First-principles data

[r²SCAN] NbAc2LiO6 in P21/c: density ρ = 8.03 g/cm^3, formation energy ΔE_cp relative to the most competing phases = -27 meV atom⁻¹, E_coh = 6.53 eV/atom
[r²SCAN] AlCu3CaSi in P2/m: density ρ = 5.16 g/cm^3, formation energy ΔE_cp relative to the most competing phases = 40 meV atom⁻¹, E_coh = 3.98 eV/atom, DOS at the Fermi level = 0.35 per eV per atom
[r²SCAN] ScAlTe3 in Cmc21: density ρ = 4.63 g/cm^3, formation energy ΔE_cp relative to the most competing phases = 1 meV atom⁻¹, E_coh = 3.89 eV/atom
[r²SCAN] La2SiTe2 in P21/m: density ρ = 5.57 g/cm^3, formation energy ΔE_cp relative to the most competing phases = 164 meV atom⁻¹, E_coh = 4.80 eV/atom, DOS at the Fermi level = 0.28 per eV per atom